- orthorhombic Hf4Zr2C3N3 (Pmm2, No. 25), neutral Hf vacancy (site 3 of 4), 24-atom cell: v2-sregTM density of states within about 0.4 eV of the Fermi level 0.181 states/eV per atom
- triclinic Zr7C2N5 (P-1, No. 2), neutral Zr vacancy (next to 3 C and 3 N), 28-atom cell: GGA-PBEsol density of states within about 0.4 eV of the Fermi level 0.228 states/eV per atom
- Pt5Pd (P4/mmm), Cd substituting for Pd, 1 in 4: DFT-LDA density of states within about 0.4 eV of the Fermi level 1.468 states/eV per atom
- monoclinic CuIn2S2Se2 (C2, No. 5), neutral S vacancy, 35-atom cell: GGA-PBEsol density of states within about 0.4 eV of the Fermi level 0.517 states/eV per atom
- tetragonal WRu4Al3 (I4/mmm, No. 139), neutral Al vacancy (site 2 of 2), 32-atom cell: r²SCAN density of states within about 0.4 eV of the Fermi level 0.522 states/eV per atom
- tetragonal BaLaSb (I4/mmm, No. 139), neutral N at an interstitial site, 30-atom cell: GGA-PBEsol density of states within about 0.4 eV of the Fermi level 1.011 states/eV per atom
- tetragonal TiTaIr2 (P4/mmm, No. 123), Mo-for-Ta substitution, 1 in 8: rMS-RPBEl density of states within about 0.4 eV of the Fermi level 0.593 states/eV per atom
- D022 NbPd3: r2SCAN+SOC density of states within about 0.4 eV of the Fermi level 0.475 states/eV per atom
- rhombohedral Mg4Ag3Sn (R-3m, No. 166): HSE density of states within about 0.4 eV of the Fermi level 0.237 states/eV per atom
- CaHf2Ir2 (I4/mmm): GGA-PBEsol density of states within about 0.4 eV of the Fermi level 0.592 states/eV per atom
- monoclinic Mo3Co2PtAl2 (Pm, No. 6), neutral Mo vacancy (site 3 of 3), 32-atom cell: GGA-PBEsol density of states within about 0.4 eV of the Fermi level 0.946 states/eV per atom, spin polarisation near the Fermi level -2.16 %, net spin moment of the cell 1.12 μB, largest spin moment on one atom 0.347 μB
- Mo2V2S5Se3 (Pm), neutral V vacancy (next to 1 S and 5 Se), 24-atom cell: r2SCAN+rVV10 (remark: doubtful: the cell, or its vacuum, may be too small for this result) density of states within about 0.4 eV of the Fermi level 0.354 states/eV per atom
- Mn5Si3-type Y5Si3: OFR2 density of states within about 0.4 eV of the Fermi level 0.615 states/eV per atom
- orthorhombic SrPd12 (Immm, No. 71), Cd-for-Pd substitution (site 2 of 3), 1 in 24: HSE density of states within about 0.4 eV of the Fermi level 0.789 states/eV per atom
- tetragonal YTaCo4B4 (P4/mmm, No. 123), neutral Co vacancy, 40-atom cell: OFR2 density of states within about 0.4 eV of the Fermi level 0.538 states/eV per atom
- hexagonal CaPtGa (P-6m2, No. 187): HSEsol density of states within about 0.4 eV of the Fermi level 0.458 states/eV per atom
- tetragonal HfZr4TiN6 (P4mm, No. 99), Se-for-N substitution (site 6 of 6), 1 in 24: GGA-PBEsol density of states within about 0.4 eV of the Fermi level 0.360 states/eV per atom
- In2GaTe2Se (I4mm), neutral Se-on-Te antisite (next to 1 Ga and 5 In), 30-atom cell: r2SCAN+D3(BJ) density of states within about 0.4 eV of the Fermi level 0.412 states/eV per atom
- rhombohedral RaWF6 (R-3m, No. 166), neutral F self-interstitial, 24-atom cell: GGA-PBEsol (remark: doubtful: it relaxed to a cell whose proportions differ from the given one's by over 8%) density of states within about 0.4 eV of the Fermi level 0.885 states/eV per atom
- tetragonal ScZrTi2P2 (I4mm, No. 107), neutral P vacancy (next to 4 Sc, 4 Ti and 1 Zr), 30-atom cell: DFT-LDA density of states within about 0.4 eV of the Fermi level 0.791 states/eV per atom
- tetragonal Co4GaSe8 (I-4m2, No. 119): HSE03 density of states within about 0.4 eV of the Fermi level 0.338 states/eV per atom
- orthorhombic Si8C7Ge (Pmm2, No. 25), N-for-C substitution (site 2 of 5), 1 in 14: r²SCAN density of states within about 0.4 eV of the Fermi level 0.097 states/eV per atom
- Mo12PtSi3 (Pmmm), neutral Mo vacancy (site 3 of 5), 32-atom cell: HSE density of states within about 0.4 eV of the Fermi level 0.507 states/eV per atom
- orthorhombic RuRh5Al6 (Immm, No. 71): r²SCAN density of states within about 0.4 eV of the Fermi level 0.170 states/eV per atom